At the anisotropic Eliashberg theory in r²SCAN level, CoNi4Zn2Si8 [No. 166] (spin-orbit: if heavy) shows an anisotropic Migdal–Eliashberg critical temperature T_c (r²SCAN, SOC-corrected where applicable) of 0.7 K.
At the at 0 K, r²SCAN+rVV10 level, NaBaTaNbO5N [P4mm] shows a maximum r_ij^S of 61.44 pm/V, a constant-strain EO figure of merit n³r in the most favorable direction of 723.5 pm/V and a max. n³r^S/ε (ε parallel to the field) of 11.88 pm/V.
According to DFT (r2SCAN), NiPt2In6 [No. 139] has a formation energy from the elements of -0.46 eV per atom.
According to DFT (r2SCAN), Cu3GaTe4 [No. 31] has a degree of current spin polarization (negative when minority-spin dominated) of 0.00 %, a minimum directional plasma frequency of 2.78 eV, a largest principal plasma frequency of 3.24 eV, a ρλ product of 22.7 10⁻¹⁶ Ω m², a resistivity–mean free path product along the most favorable axis of 19.9 10⁻¹⁶ Ω m² and a worst-axis ρλ product of 28.5 10⁻¹⁶ Ω m².
At the DFT (r2SCAN) level, Li2NiSi [No. 131] shows a magnetic moment per atom of 0.00 μ_B/atom.
At the DFT (r2SCAN) level, CuAu-ordered copper aluminum sulfide shows a density ρ of 3.50 g cm⁻³, an energy relative to competing phases of 13 meV atom⁻¹ and a cohesive energy of 4.31 eV per atom. When CuAlS2 (chalcopyrite, I-42d) is measured, the density is 3.47 g/cm³.
At the r²SCAN+U level, Ti2O3 [Immm] (gap: own, wavelength: 380, thickness: 30) shows a calculated absorption onset relative to the band gap of 0.52 eV, a calculated E_P at the smallest direct gap of 0.00 eV, an index of refraction n for 380 nm light of 2.76 and a Δn at 380 nm of 0.542.
At the r²SCAN+rVV10 level, Hf4Be2GeSiTe2 [No. 44] shows a density ρ of 9.52 g cm⁻³, an energy relative to competing phases of -25 meV atom⁻¹, a cohesive energy of 5.62 eV per atom and a total DOS at the Fermi energy of 0.18 per eV per atom.